Within DFT (r2SCAN), In<sub>5</sub>AgO<sub>8</sub> in F-43m is found to have a mean atomic volume of 13.9 Å^3/atom.